[rVV10] TaZr4S10 (space group C2/m), free-standing 2D crystal, 2 layers: average DOS within approximately ±0.2 eV of the Fermi level = 0.309 states/eV per atom
[r2SCAN] Sn2Au2PdSb2 (space group C2/m), (110) facet, 7.9 Å film: average DOS within approximately ±0.2 eV of the Fermi level = 0.323 states/eV per atom
[SCAN+rVV10] DyNaSe2 (space group R-3m): average DOS within approximately ±0.2 eV of the Fermi level = 0.764 states/eV per atom, average Fermi velocity = 0.821 10⁵ m/s, degree of spin polarisation around EF = -88.22 %, maximum spin magnetic moment on a single atom = 4.834 μB
[LDA] Zr2HfN (space group Immm), (010) facet, 4.4 Å film: average DOS within approximately ±0.2 eV of the Fermi level = 0.584 states/eV per atom